DFT results

At the HSE06 level, WPd4 (space group No. 166) shows a D(E) averaged from about 0.4 eV below to about 0.4 eV above EF of 0.801 states/eV per atom.
At the vdW-DF-cx level, Y2Ge3 (space group No. 12) shows a D(E) averaged from about 0.4 eV below to about 0.4 eV above EF of 0.378 states/eV per atom.
At the mBEEF level, Ag4BiSb (space group No. 216) shows a D(E) averaged from about 0.4 eV below to about 0.4 eV above EF of 0.360 states/eV per atom.
At the r²SCAN level, Ni8CuSn2Sb (space group No. 8) shows a D(E) averaged from about 0.4 eV below to about 0.4 eV above EF of 0.759 states/eV per atom.
According to r2SCAN+SOC, Nb substituting for V in ZrV2B2 (space group I4/mmm) (1 in 10) has a D(E) averaged from about 0.4 eV below to about 0.4 eV above EF of 0.486 states/eV per atom.
According to HSEsol, a substitutional In impurity at the Al site (In_Al) (site 1 of 4) in AgAl7 (space group No. 166) (site fraction 1/28) has a D(E) averaged from about 0.4 eV below to about 0.4 eV above EF of 0.317 states/eV per atom.
At the r2SCAN+SOC level, a substitutional Li impurity at the Ga site (Li_Ga) (site 1 of 3) in Sr2Pd3AuGa4 (space group No. 115) (site fraction 1/16) shows a D(E) averaged from about 0.4 eV below to about 0.4 eV above EF of 0.469 states/eV per atom.
According to HSE06, Ba2Si3 (space group No. 63) has a D(E) averaged from about 0.4 eV below to about 0.4 eV above EF of 0.382 states/eV per atom.
At the r²SCAN level, Y2Ni3TlGe4 (space group No. 115) shows a D(E) averaged from about 0.4 eV below to about 0.4 eV above EF of 0.363 states/eV per atom.
According to r2SCAN+SOC, Ga2AlN2As (space group No. 156) has a D(E) averaged from about 0.4 eV below to about 0.4 eV above EF of 0.095 states/eV per atom.
At the HISS level, Au substituting for Cu (site 4 of 4) in Cu11Al (space group P-62m) (1 in 33) (remark: doubtful) shows a D(E) averaged from about 0.4 eV below to about 0.4 eV above EF of 0.174 states/eV per atom.
At the PBEsol level, NbAlCo2 (space group No. 119) shows a D(E) averaged from about 0.4 eV below to about 0.4 eV above EF of 0.770 states/eV per atom and a mixing energy relative to NbAl3 and NbCo3 in the I4/mmm structure of -16.42 meV atom⁻¹.
At the MS-PBEl level, A15 Mo3Pt shows a D(E) averaged from about 0.4 eV below to about 0.4 eV above EF of 1.003 states/eV per atom.
According to r2SCAN+D3(BJ)-ATM, La2Ir4AsP3 (space group P-4m2) has a D(E) averaged from about 0.4 eV below to about 0.4 eV above EF of 0.428 states/eV per atom.
At the PBEsol level, a substitutional Cd impurity at the Ag site (Cd_Ag) in SrMg4AgZn2 (space group No. 166) (x_Cd = 25%) shows a D(E) averaged from about 0.4 eV below to about 0.4 eV above EF of 0.425 states/eV per atom.
According to PBEsol, a neutral Ag-on-Pd antisite defect (Ag_Pd) (site 2 of 4) in PtPd9Ag2 (space group No. 123) (24-atom supercell) has a D(E) averaged from about 0.4 eV below to about 0.4 eV above EF of 1.275 states/eV per atom.